DFT results

(001) SbBO3 surface (C2/c) | r2SCAN+rVV10 | ionization energy (IE) calculated with a semilocal XC functional: 6.47 eV | electron affinity (semilocal DFT): 2.59 eV